Computed values

Task: estimate the r2SCAN with HSE06 band edges result for Ta_i in BN (F-43m) (remark: a lower state may be missing).
Answer: lowest stable charge state -1 e

Task: estimate the r2SCAN on r2SCAN+rVV10 geometries result for a C atom (in C2H6N; bonded to 3 H and N; C-N 1.47 Å) of the adsorbed product of the step SiMe3(NMe2) → SiMe3* + NMe2* on clean (-111)-oriented monoclinic HfO2 surface (coverage 0.76 per nm²) (remark: the product may have lower forms).
Answer: atoms-in-molecules (AIM) charge on C in the ground state 0.28 e, C Bader charge (core-hole state, incl. hole charge) -0.78 e and Bader electrons gained by the adsorbate upon core-hole creation (overestimates the charge transfer) 0.20

Task: estimate the HSE06 on r2SCAN geometries result for a Ga atom (neighbours O at 1.83, 1.87 and 1.95 Å; H at 1.53 Å; nearest metal Zn at 2.78 Å; 1.53 Å from the defect) at an O vacancy holding one H (charge -1; as H on metal; the missing O was bonded to 1 Ga and 2 Zn; nearest metals Zn at 1.6 Å, Ga at 1.6 Å, Zn at 2.2 Å, Zn at 2.6 Å and In at 3.3 Å) in amorphous phase of In-Ga-Zn-O with 2:1:1 cation stoichiometry (remark: such values missed their lab check; a learned potential made the glass; the structure isn't a minimum in HSE06; it may ionize in a larger cell; metals trap two of the electrons, and in HSE06 such forms are almost never as stable as charge +1; the sign means little, as η is near 1).
Answer: ⁷¹Ga NMR quadrupolar coupling parameter C_Q 28.9 MHz and asymmetry parameter of the nuclear quadrupole interaction 0.96

Task: estimate the HSE06 ΔSCF on r2SCAN geometries result for an In atom (neighbours O at 2.08, 2.09, 2.23 and 2.37 Å; H at 1.73 Å; nearest metal Zn at 2.87 Å; 1.73 Å from the defect) at an O vacancy holding two H (charge 0; as two H on metals; the missing O was bonded to 1 In and 3 Zn; nearest metals Zn at 1.8 Å, In at 2.1 Å, Zn at 2.1 Å, Zn at 2.6 Å and Zn at 3.5 Å) in amorphous phase of In-Ga-Zn-O with 1:1:2 cation stoichiometry (remark: not checked against measurements; a learned potential made the glass).
Answer: In 3d BE shift vs. mean In BE of the defect-free film 0.14 eV

Task: estimate the RPBE//rev-vdW-DF2 result for C54-TiSi2(111), Si-terminated: cyclo[CH(SiI2)CHCHCHCH]* → cyclo[CH(SiI)CHCHCHCH]* + I* (remark: not checked against measurements).
Answer: ΔE_rxn (species adsorbed separately) -0.29 eV

Q: What does PBE0-D3(BJ)//ωB97X-D3(BJ) give for the gas-phase ligand-exchange reaction PtCl2(CO)2 + SiH(CH3)3 → PtHCl(CO)2 + SiCl(CH3)3 (remark: not checked against measurements; a far lower saddle may exist)?
A: The singlet TS enthalpy relative to isolated reactants (T = 298 K) is 82.8 kJ/mol.

Task: estimate the ωB97X-D3(BJ) result for gaseous Mo(SiCl3)Cl3.
Answer: dipole moment 1.88 D

Task: estimate the r2SCAN result for GaN:Se (P6_3mc, N_Se = 6.1×10²⁰ cm⁻³, substitutional on 1.39% of the N sublattice) (periodic array of neutral dopants, at the undoped r2SCAN lattice) (remark: not checked against measurements).
Answer: spin-orbit correction to the Fermi energy measured from the conduction band minimum of the undoped host with rigid bands at the same electron density 0.000 eV

Task: estimate the r2SCAN result for the 18 In atoms in amorphous In-Zn mixed oxide with a molar In-to-Zn ratio of 1:3 (defect-free, quenched sample 4) (remark: such values missed their lab check, which had only other elements; a learned potential made the glass).
Answer: avg. ¹¹⁵In QCC magnitude (C_Q, all sites) 179 MHz, average magnitude of C_Q(¹¹⁵In) for the 9 In atoms bonded to 5 O 211 MHz and average magnitude of C_Q(¹¹⁵In) for the 9 In atoms bonded to 6 O 147 MHz

Q: What does PBE0-D3(BJ) on r2SCAN+rVV10 geometries give for the reaction B-O + H2O → B-OH + H-O of one molecule with one B-O bond in B- and P-doped silica glass with B:P:Si = 3:2:14 (simulated as Si28B6P4O75) (at one 1.36 Å bond picked for a low product, with the attacked B bonded to 3 O, and the leaving O to 1 B and 1 Si at an angle of 149° to the bond) (remark: not checked against measurements; the glass is a bond-switching model)?
A: The pre-reactive complex energy relative to the separated reactants (free molecule and empty glass) is -0.49 eV.

Task: estimate the DLPNO-CCSD(T)/CBS//B3LYP-D4 plus ωB97M-V/SMD solvation result for HBr-induced splitting of Ga(OH)2(H2O)-AsH2 (GaAs model cluster) at its Ga–As bond under aqueous conditions (3 further explicit waters, etchant at 1 mol/L, its parts already together, a path on which the metal first binds the new group) (remark: this method missed its lab check; in ωB97M-V/SMD it lies below a neighboring minimum, so is no barrier from that side; includes the metal's uptake of water; the metal may hold too few waters).
Answer: free energy of the third transition state (Ga-As bond breaking) with respect to the isolated reactants at 25 °C -6.5 kJ/mol

Task: estimate the r2SCAN result for wurtzite-structure AlN containing 16.7 at.% beryllium and 16.7 at.% tin relative to total cations (stress-free, one quasi-random Al32Be8Sn8N48 cell) (remark: not checked against measurements).
Answer: a lattice parameter 3.133 Å and c-axis lattice constant 5.029 Å

Task: estimate the HSE06 on r2SCAN geometries result for an O atom (bonded to 2 In and 2 Zn; 3.28 Å from the defect) at an O vacancy holding two H (charge +2; as one H on metal and a hydroxyl; the missing O was bonded to 4 In and 1 Zn; nearest metals Zn at 2.0 Å, In at 2.3 Å, In at 2.6 Å, In at 2.7 Å and In at 2.8 Å) in amorphous In-Zn oxide (In:Zn = 5:1) (remark: such values missed their lab check; a learned potential made the glass; the sign means little, as η is near 1).
Answer: C_Q(¹⁷O) -1.81 MHz

Q: What does r2SCAN+rVV10//rev-vdW-DF2 give for CNH* → NH* + C* on Si-terminated IrSi(011) (b < a < c setting) (remark: not checked against measurements)?
A: The ΔE_rxn (species adsorbed separately) is 1.49 eV.

Task: estimate the ωB97M-V//r2SCAN+rVV10 with a CCSD(T) cluster correction result for the etch step (*Si)3SiF + H2O(g) → (*Si)2SiF(OH) + *SiH (H2O breaking the Si-Si back bond) on Si(111) with every top Si atom bearing a single H (1.15 nm² cell) (remark: not checked against measurements).
Answer: ΔE_ads before reaction (negative if bound) -0.20 eV and reaction energy ΔE_r from the isolated reactants to the product -0.20 eV

Q: What does r2SCAN on HSE06 geometries give for the H_i–H_i complex in alpha-Al2O3 (R-3c) (charge +1, spin 1/2, about C1 symmetry, nucleus: O with 4 Al at 1.88 to 2.01 Å and 1 H at 1.93 Å, 1.93 Å from the atom with the most spin) (remark: this charge is never the stable one)?
A: The ¹⁷O quadrupolar coupling constant C_Q is 2.07 MHz and the Voronoi atomic spin population ρ is 0.064 electrons.

Q: What does harmonic transition-state theory on rev-vdW-DF2 give for the reaction MoF6* + Zn* → MoF5* + ZnF* on the Mo(110) surface (remark: this method missed its lab check on barriers; an adsorbed state has a lower form, perhaps behind a barrier; only an estimate, as no saddle converged; further bonds break past the saddle)?
A: The log10 of the site-normalized forward rate constant in s⁻¹ at unit coverages, 200 °C is 7.4, the log10 of the site-normalized forward rate constant in s⁻¹ at unit coverages, 300 °C is 8.6 and the log10 of the site-normalized forward rate constant in s⁻¹ at unit coverages, 400 °C is 9.4.

Task: estimate the r2SCAN result for an O atom (bonded to 3 Ga; 3.15 Å from the defect) at an O vacancy holding one H (charge +1; as H on metal; the missing O was bonded to 3 Ga and 1 Zn; nearest metals Ga at 2.1 Å, Zn at 2.2 Å, Ga at 2.4 Å, Ga at 2.5 Å and Ga at 3.1 Å) in underdense amorphous InGaZnO4 of density 5.53 g/cm³ (remark: not checked against measurements; a learned potential made the glass; the structure isn't a minimum in HSE06; without the cell's charged background, about 0.2 eV higher per unit of positive charge; with the core hole its sign may differ).
Answer: O 1s BE shift (initial state only) vs. mean O BE of the defect-free film 0.47 eV and initial-state O 1s core-level binding energy shift relative to the same atom in the defect-free structure 0.27 eV

Q: What does transition-state theory on rev-vdW-DF2//r2SCAN+rVV10 (no better than guessing on published processes) give for the initial uptake of Mo(CO)6 after the inhibitor benzotriazole (100 Pa; a full layer wherever it stays) on bare W(110) against amorphous Si3N4 having 4.3 NH2 and 4.3 NH sites per nm² (precursor at 10 Pa) (remark: this method missed its lab check on sticking probabilities; first steps on ideal surfaces, not a film's selectivity; one patch of a glass that a learned potential made; the limits are for a further step that takes 1 s or no time; the slab has a lower form; this approach missed its lab check on selectivity; uptake on W(110) is rough)?
A: The lower bound on the orders of magnitude by which uptake is faster on W(110) than on Si3N4 at 250 °C is 14.0, the lower bound on the orders of magnitude by which uptake is faster on W(110) than on Si3N4 at 350 °C is 9.3, the maximum log10 ratio of uptake rates, W(110) over Si3N4, at 250 °C (upper bound) is 17.7 and the maximum log10 ratio of uptake rates, W(110) over Si3N4, at 350 °C (upper bound) is 15.3.

Task: estimate the r2SCAN result for Si substituting for Co at the coincidence interface of Si-terminated CoSi2(111) with N-terminated wurtzite AlN(000-1) (substituting for Co 1.1 Å from the interface plane, one antisite atom per 1.10 nm², matched at 9:13 surface cells, rotated by 13.9°, AlN strained by 0.7% and 0.7%) (remark: not checked against measurements; an idealized interface, with no sites tried inside the AlN).
Answer: bulk-to-segregation-site energy difference for the solute, substitutional in bulk CoSi2 as reference (negative = exothermic segregation) -0.74 eV

Q: What does ωB97M-V//r2SCAN+rVV10 give for tricarbonyl(trimethylenemethane)ruthenium adsorbed on a full inhibitor layer of 2,2,6,6-tetramethyl-3,5-heptanedione (enol) (bound by Hthd + NH2* → C11H19O2* + NH3; 1.7 per nm²) on a-Si3N4 with 4.3 NH2/nm² and 4.3 NH/nm² (1.16 nm² cell) (remark: not checked against measurements; one patch of a glass that a learned potential made; the slab has a lower form)?
A: The molecular E_ads, negative for exothermic adsorption is -0.59 eV.

Q: What does rev-vdW-DF2 give for an adlayer of CH3O on Ir(211) (1.09 nm² cell) (remark: the surface itself rearranges)?
A: The adlayer energy of formation normalized per adsorbate, 12.8 adsorbates per nm², reference gases CH4, H2O and H2 is 1.65 eV.

Task: estimate the rev-vdW-DF2 result for the Al(CH3)I* → Al(CH3)* + I* step on the Al-terminated γ-TiAl(110) slab.
Answer: TS Al···I distance (bond cleavage) 3.19 Å, TS imaginary mode frequency with a frozen slab (absolute value) 20 1/cm, transition-state net Bader charge of the adsorbate -0.66 e and ΔZPE‡ (forward) 0.00 eV

Task: estimate the scalar-relativistic MP2 result for an isolated system of one neutral calcium atom and one neutral barium atom (lowest electronic state found, relative to the separate atoms) (remark: not checked against measurements).
Answer: E_int at R = 0.4 Å 3463.6 eV, E_int at R = 0.45 Å 2531.4 eV, E_int at R = 0.5 Å 1884.2 eV, E_int at R = 0.7 Å 638.4 eV, E_int at R = 0.8 Å 412.3 eV and E_int at R = 0.9 Å 279.4 eV